Computed values

formula  system  method  remark  result
V_O with added H near the a-SiO2/a-InGaZnO4 interface (model 2)  5.7 Å into the amorphous SiO2 from interface 2  TASK  one site in one model; the passivant doesn't stay bonded at the defect; its depth differs with its charge; the same calculation in HSE06 missed its lab check  E_t − E_v (+3/+1), a-InGaZnO4 0.55 eV
O vacancy plus added NH near the interface between amorphous Al2O3 and the amorphous InGaZnO4 beneath it  6.4 Å into the amorphous InGaZnO4 from interface 1  HISS  one site in one model; a metastable level in HSE06; the same calculation in HSE06 missed its lab check  E_t − E_v (+1/0), a-InGaZnO4 1.62 eV